Calculated properties

When hexagonal ThNi2Ir3 (#191) is calculated with r2SCAN, the rigidity modulus is 98 GPa and the elastic modulus is 258 GPa.
When hexagonal MgCdSi (#191) is calculated with r2SCAN, the ρ is 4.76 g/cm^3, the energy relative to competing phases is 305 meV per atom, the atomisation energy per atom is 2.28 eV/atom and the total density of states (TDOS) at EF is 0.37 per eV per atom.
When tetragonal LuCrCoSi2 (#129) (j: 0.72, double counting: fixed, bands: pbesol, kelvin: 600) is calculated with PBEsol+DMFT at 600 K with J = 0.72 eV and a fixed double counting, the DMFT magnetic-ion character of the band-edge states (lesser of the two edge values, 0 if there is no gap or a broad band defines it) is 0.00 %.
We ran PBEsol on the (10-10) facet of hexagonal ZrNb2N2 (#194) and found that its work function is 3.70 eV.
We ran r2SCAN+U on Cu2SiO4 (P42/nnm) and found that its ρ is 4.69 g/cm^3 and its energy relative to competing phases is 102 meV per atom.
When tetragonal NiSi3P2 (#119) is calculated with a learned potential, on a structure that the potential relaxed and DFT didn't, the volume after relaxation with a machine-learning interatomic potential instead of DFT is 17.77 Å³ per atom, the MLFF formation energy E_form of the MLFF-optimised structure without DFT re-optimisation is -0.121 eV/atom and the machine-learned force field energy above the hull of competing phases (MLFF-optimised geometry, not optimised by DFT) is 151 meV per atom.
We ran r2SCAN on the (331) facet of antifluorite Rh2P and found that its specific surface energy is 1.89 J/m2.
We ran r2SCAN on monoclinic Ba2La2NiAs4 (#10) and found that its formation energy per atom is -1.33 eV/atom.
We ran r2SCAN on PdRuMoO6 (P-1) and found that its ρ is 6.50 g/cm^3, its energy relative to competing phases is 130 meV per atom, its atomisation energy per atom is 4.99 eV/atom and its total density of states (TDOS) at EF is 0.21 per eV per atom.
When monoclinic Mn2FeCo (#12) is calculated with r2SCAN, the ρ is 7.54 g/cm^3, the energy relative to competing phases is 76 meV per atom, the atomisation energy per atom is 4.06 eV/atom and the total density of states (TDOS) at EF is 0.32 per eV per atom.
When tetragonal Zn5CN2 (#119) is calculated with r2SCAN+rVV10, the formation energy per atom is -0.04 eV/atom.
When FrAcPo2 (P63/mmc) is calculated with r2SCAN+rVV10, the rigidity modulus is 12 GPa and the elastic modulus is 32 GPa.